DFT results

V$_{3}$P$_{2}$O$_{9}$ (#164) by the learned potential PET-OMATPES, at its own relaxed structure and not DFT's → volume, as a learned potential alone relaxes it 13.17 Å³ per atom, formation energy, as a learned potential alone relaxes it -2.408 eV per atom, energy above rivals, as a learned potential alone relaxes it 122 meV per atom
Ni$_{2}$Ta$_{6}$C$_{3}$S$_{6}$ (#164) by a learned potential, which relaxed it where DFT didn't → volume, as a learned potential alone relaxes it 14.46 Å³ per atom, formation energy, as a learned potential alone relaxes it -0.929 eV per atom, energy above rivals, as a learned potential alone relaxes it 22 meV per atom
LuB$_{2}$C$_{6}$ (#10) by a learned potential, which relaxed it where DFT didn't → volume, as a learned potential alone relaxes it 9.80 Å³ per atom, formation energy, as a learned potential alone relaxes it -0.171 eV per atom, energy above rivals, as a learned potential alone relaxes it 123 meV per atom
YBi$_{3}$O$_{4}$S$_{2}$ (#8) by the learned potential PET-MAD, at its own relaxed structure and not DFT's → volume, as a learned potential alone relaxes it 17.45 Å³ per atom, formation energy, as a learned potential alone relaxes it -1.641 eV per atom, energy above rivals, as a learned potential alone relaxes it 42 meV per atom
Ag$_{2}$PdO$_{2}$ (#71) by the learned potential PET-MAD, at its own relaxed structure and not DFT's → volume, as a learned potential alone relaxes it 13.69 Å³ per atom, formation energy, as a learned potential alone relaxes it -0.319 eV per atom, energy above rivals, as a learned potential alone relaxes it 32 meV per atom
SnB6O4N4 (P1) by the learned potential PET-MAD, at its own relaxed structure and not DFT's → volume, as a learned potential alone relaxes it 10.89 Å³ per atom, formation energy, as a learned potential alone relaxes it -1.732 eV per atom, energy above rivals, as a learned potential alone relaxes it 53 meV per atom
tin dichloride (#38) by a learned potential, which relaxed it where DFT didn't → volume, as a learned potential alone relaxes it 25.25 Å³ per atom, formation energy, as a learned potential alone relaxes it -1.146 eV per atom, energy above rivals, as a learned potential alone relaxes it 20 meV per atom
Fe$_{3}$MoN$_{3}$ (#221) by a learned potential, which relaxed it where DFT didn't → volume, as a learned potential alone relaxes it 10.02 Å³ per atom, formation energy, as a learned potential alone relaxes it 0.050 eV per atom, energy above rivals, as a learned potential alone relaxes it 243 meV per atom
K$_{3}$RhO$_{3}$ (#63) by a learned potential, which relaxed it where DFT didn't → volume, as a learned potential alone relaxes it 19.13 Å³ per atom, formation energy, as a learned potential alone relaxes it -1.251 eV per atom, energy above rivals, as a learned potential alone relaxes it 1 meV per atom
CoFeWO$_{6}$H (#7) by a learned potential, which relaxed it where DFT didn't → volume, as a learned potential alone relaxes it 9.96 Å³ per atom, formation energy, as a learned potential alone relaxes it -1.745 eV per atom, energy above rivals, as a learned potential alone relaxes it 64 meV per atom
LiSbOS (#33) by a learned potential, which relaxed it where DFT didn't → volume, as a learned potential alone relaxes it 17.85 Å³ per atom, formation energy, as a learned potential alone relaxes it -1.220 eV per atom, energy above rivals, as a learned potential alone relaxes it 109 meV per atom
MgMn$_{6}$Zn$_{2}$Sn$_{4}$ (#191) by a learned potential, which relaxed it where DFT didn't → volume, as a learned potential alone relaxes it 17.46 Å³ per atom, formation energy, as a learned potential alone relaxes it -0.029 eV per atom, energy above rivals, as a learned potential alone relaxes it 55 meV per atom
CsRhMo$_{2}$Te$_{6}$ (#2) by a learned potential, which relaxed it where DFT didn't → volume, as a learned potential alone relaxes it 33.09 Å³ per atom, formation energy, as a learned potential alone relaxes it -0.469 eV per atom, energy above rivals, as a learned potential alone relaxes it 52 meV per atom
CsMn$_{2}$F$_{7}$ (#64) by a learned potential, which relaxed it where DFT didn't → volume, as a learned potential alone relaxes it 13.75 Å³ per atom, formation energy, as a learned potential alone relaxes it -2.662 eV per atom, energy above rivals, as a learned potential alone relaxes it 184 meV per atom
MoP2O7 (C2) by a learned potential, which relaxed it where DFT didn't → volume, as a learned potential alone relaxes it 11.81 Å³ per atom, formation energy, as a learned potential alone relaxes it -2.271 eV per atom, energy above rivals, as a learned potential alone relaxes it 14 meV per atom
KLaRe$_{2}$O$_{6}$ (#51) by a learned potential, which relaxed it where DFT didn't → volume, as a learned potential alone relaxes it 12.32 Å³ per atom, formation energy, as a learned potential alone relaxes it -2.149 eV per atom, energy above rivals, as a learned potential alone relaxes it 119 meV per atom